First-principles data

compound	method	remark	shortest adatom–Ta bond length at the saddle point of the hop with the lowest activation energy [angstrom]	saddle-point height over the outermost atom of the clean surface, lowest-energy hopping path [angstrom]	atoms-in-molecules (AIM) charge at the saddle point of the minimum-barrier hop [e]	absolute Hirshfeld spin moment of the adatom at the saddle point of the easiest hop [Bohr magnetons]
adsorbed Ge monomer on clean θ-TaN(0001) (Ta-terminated)	rev-vdW-DF2	-	2.63	2.12	-0.43	0.00
single Ru adatom on Ta(110) with 0.25 ML Pd substituted into the top layer	r2SCAN+rVV10	the added element's arrangement is assumed	2.28	1.67	-0.67	0.00